Ca4Se3O [Pm-3m, no. 221] | LDA | hole mass (harmonic mean over directions) 0.472 m_e | shear modulus (Hill average) 42.64 GPa | Young's modulus (Hill average) 104.6 GPa | highest zone-centre vibration of the computed cell 269.6 cm⁻¹ | Poisson's ratio (Hill average) 0.226 | longitudinal speed of sound in a polycrystal 5.557 km/s
SbAl2P2As [P3m1, no. 156] | PBEsol | volume 24.0 Å³ per atom
B4 MgS | SCAN | hole mass (harmonic mean over directions) 0.709 m_e
D022 TiAl3 [I4/mmm], +1.5% biaxial strain in the (001) plane | PBE | calculated band gap 0.00 eV [measured: unstrained TiAl3 (phase not stated): band gap 0 eV (metallic, no gap)]